{"formula": "reaction Ni(dmap)2(g) + 6 SiH2Cl2(g) → NiSi2(s) + 2 CH3N(CH3)CH2C(CH3)O(g) + 4 SiHCl3(g) + 5 H2(g)", "case": "dmap: 1-dimethylamino-2-propoxide", "xc": "ωB97M(2) with measured sublimation enthalpies and rev-vdW-DF2's formation energy of the solid", "remark": "the same calculation in ωB97M-V missed its lab check", "ΔH_298K for the reaction [eV]": 0.06}